With LC-ωPBE-D3(BJ)/SMD//B3LYP-D4, we obtain for Ge–F bond cleavage in Ge(OH)$_{3}$-F by HF$_{2}$⁻ in aqueous solution (3 additional explicit water molecules, 1 M etchant, associative mechanism) (remark: this method missed its lab check; the change with temperature is unreliable) a log10 of the Eyring rate per bond in s⁻¹ (80 °C, 1 mol/L of etchant) of 7.6. With r2SCAN-D4/SMD//B3LYP-D4, we obtain for the aqueous cleavage of the Ge-S bond of Ge(OH)3-SGeH3 (a cluster model of sulfur-passivated germanium) by HF (3 additional explicit water molecules, 1 M etchant, associative mechanism) (remark: this method missed its lab check; the change with temperature is unreliable) a log10 of the Eyring rate per bond in s⁻¹ (80 °C, 1 mol/L of etchant) of 3.1. With r2SCAN-D4/SMD//B3LYP-D4, we obtain for the Si–H bond of the SiGe model cluster SiH$_{2}$(GeH$_{3}$)–H oxidized by aqueous CH3C(O)OOH in the presence of HF (3 extra explicit H2O, preassociated etchant at 1 mol/L, multistep oxidation) (remark: this method missed its lab check; the change with temperature is unreliable) a log10 of the Eyring rate per bond in s⁻¹ (80 °C, 1 mol/L of preassociated etchant) of -2.7. Calculations on the aqueous cleavage of the Si-Ge bond of SiH2-Ge on an edge of a ten-atom cage cut from silicon and capped with H, as on a (100) face, with Si elsewhere (a cluster model of SiGe) by OH⁻ (with 3 extra water molecules treated explicitly, 1 mol L⁻¹ etchant, direct pathway involving no adduct) with ωB97M-V/C-PCM//B3LYP-D4 (remark: this method missed its lab check; the change with temperature is unreliable; ωB97M-V's barriers for Ge and SiGe are far above those from measured etch rates) yield a log10 of the Eyring rate per bond in s⁻¹ (80 °C, 1 mol/L of etchant) of 4.0. With ωB97M-V/C-PCM//B3LYP-D4, we obtain for water attack on cluster-modeled SiGe (Si(GeH$_{3}$)$_{3}$-OH) with Si-O bond rupture in aqueous solution (+3 explicit H2O, pure H2O, associative) (remark: this method missed its lab check; the change with temperature is unreliable) a log10 of the Eyring rate per bond in s⁻¹ (80 °C, in pure water) of -1.6 and a log10 of the Eyring rate per bond in s⁻¹ (160 °C, in pure water) of -0.5. Calculations on Si-F bond breaking on halogen-etched silicon with H2O as the attacking species (Si(SiH$_{3}$)$_{3}$-F cluster, aq.) (no additional explicit H2O molecules, 1 mol/L etchant, direct route without an adduct) with ωB97M-V/C-PCM//B3LYP-D4 (remark: this method missed its lab check; the change with temperature is unreliable) yield a log10 of the Eyring rate per bond in s⁻¹ (80 °C, in pure water) of -7.3 and a log10 of the Eyring rate per bond in s⁻¹ (160 °C, in pure water) of -4.4. Calculations on H$_{3}$O⁺-promoted hydrolysis of the Ge–H bond of GeH$_{3}$-H in aqueous acid (with 3 extra water molecules treated explicitly, 1 mol L⁻¹ etchant, direct pathway involving no adduct) with LC-ωPBE-D3(BJ)/SMD//B3LYP-D4 (remark: this method missed its lab check; the change with temperature is unreliable; ωB97M-V's barriers for Ge and SiGe are far above those from measured etch rates) yield a log10 of the Eyring rate per bond in s⁻¹ (80 °C, 1 mol/L of etchant) of -10.6 and a log10 of the Eyring rate per bond in s⁻¹ (160 °C, 1 mol/L of etchant) of -7.6. With LC-ωPBE-D3(BJ)/SMD//B3LYP-D4, we obtain for the aqueous oxidation of the Si-H bond of Si(OSiH3)(SiH3)2-H (a cluster model of silicon's native oxide) by H2O2 with F⁻ (3 further explicit waters, etchant at 1 mol/L, its parts already together, multistep oxidation) (remark: this method missed its lab check; the change with temperature is unreliable) a log10 of the Eyring rate per bond in s⁻¹ (80 °C, 1 mol/L of preassociated etchant) of -6.4. Calculations on the cleavage of the Sc–O bond by aqueous HF$_{2}$⁻ in the Sc(OH)F(H$_{2}$O)-OSc(OH)$_{2}$(H$_{2}$O) cluster model of Sc$_{2}$O$_{3}$ (pathway with the entering group first bound to the metal, at 1 M etchant with 3 more explicit waters) with LC-ωPBE-D3(BJ)/SMD//B3LYP-D4 (remark: this method missed its lab check; the metal has fewer neighbors than in many solids, so may react far more easily than its film; the metal may hold too few waters; ωB97M-V's barriers on metals are below measured ones; forms with a further bridge, which can be much lower, were left out) yield a log10 of the Eyring rate per bond in s⁻¹ (25 °C, 1 mol/L of etchant) of 4.1. With PBE0-D3(BJ)/SMD//B3LYP-D4, we obtain for aqueous Si-B bond cleavage of SiF$_{3}$-BH$_{3}$⁻ (boron-doped silicon cluster model) by HF$_{2}$⁻ (3 additional explicit water molecules, 1 M etchant, associative mechanism) (remark: this method missed its lab check; the change with temperature is unreliable; continuum solvation is poor at so high a charge) a log10 of the Eyring rate per bond in s⁻¹ (80 °C, 1 mol/L of etchant) of -4.7. With PBE0-D3(BJ)/SMD//B3LYP-D4, we obtain for HCl-induced splitting of Ga(OH)F(H$_{2}$O)-OGa(OH)$_{2}$(H$_{2}$O) (Ga$_{2}$O$_{3}$ model cluster) at its Ga–O bond under aqueous conditions (3 extra explicit H2O, [preassociated etchant] = 1 M, via initial coordination of the entering group to the metal) (remark: this method missed its lab check; the change with temperature is unreliable; the metal has fewer neighbors than in many solids, so may react far more easily than its film; the metal may hold too few waters; ωB97M-V's barriers on metals are below measured ones; forms with a further bridge, which can be much lower, were left out) a log10 of the Eyring rate per bond in s⁻¹ (80 °C, 1 mol/L of preassociated etchant) of 5.7. Calculations on water attack facilitated by H$_{3}$PO$_{4}$(aq) on the SiN_x model cluster Si(NH$_{2}$)$_{2}$F-NH$_{2}$ with rupture of the Si–N bond (3 additional explicit water molecules, 1 M etchant, associative mechanism) with LC-ωPBE-D3(BJ)/SMD//B3LYP-D4 (remark: this method missed its lab check; the change with temperature is unreliable; another of the molecules may react from a side branch more easily; ωB97M-V's Si-N barriers are far below those from measured etch rates) yield a log10 of the Eyring rate per bond in s⁻¹ (80 °C, 1 mol/L of etchant) of 5.5 and a log10 of the Eyring rate per bond in s⁻¹ (160 °C, 1 mol/L of etchant) of 6.8. Calculations on the SiH(OH)$_{2}$-NHSiH$_{3}$ + 2 HF reaction in water (Si–N cleavage, silicon nitride cluster model) (3 additional explicit water molecules, 1 M preassociated etchant, associative pathway) with PBE0-D3(BJ)/SMD//B3LYP-D4 (remark: this method missed its lab check; the change with temperature is unreliable; ωB97M-V's Si-N barriers are far below those from measured etch rates) yield a log10 of the Eyring rate per bond in s⁻¹ (80 °C, 1 mol/L of preassociated etchant) of 4.3. With LC-ωPBE-D3(BJ)/SMD//B3LYP-D4, we obtain for the Si–Si bond of the Si cluster SiH(SiH$_{3}$)$_{2}$–SiH$_{3}$ oxidized by aqueous H$_{2}$O$_{2}$ in the presence of H$_{3}$O⁺ (one-step oxidation by 1 molar preassociated etchant with 3 added explicit waters) (remark: this method missed its lab check; the change with temperature is unreliable) a log10 of the Eyring rate per bond in s⁻¹ (80 °C, 1 mol/L of preassociated etchant) of -10.7. Calculations on the reaction of H$_{2}$O$_{2}$ with Ti(OH)$_{3}$–OTi(OH)$_{3}$ (model compound for TiO$_{2}$) in water that cleaves the Ti–O linkage but not the reagent's O–O bond (pathway with the entering group first bound to the metal, at 1 M etchant with 3 more explicit waters) with ωB97M-V/C-PCM//B3LYP-D4 (remark: this method missed its lab check; the change with temperature is unreliable; the metal has fewer neighbors than in many solids, so may react far more easily than its film; the metal may hold too few waters; ωB97M-V's barriers on metals are below measured ones; forms with a further bridge, which can be much lower, were left out) yield a log10 of the Eyring rate per bond in s⁻¹ (80 °C, 1 mol/L of etchant) of 5.8. Calculations on HF-induced Si–H bond breaking in the silicon model cluster Si(SiH$_{3}$)$_{3}$–H in water (2 additional explicit water molecules, 1 M etchant, associative mechanism) with PBE0-D3(BJ)/SMD//B3LYP-D4 (remark: this method missed its lab check; the change with temperature is unreliable) yield a log10 of the Eyring rate per bond in s⁻¹ (80 °C, 1 mol/L of etchant) of -7.0.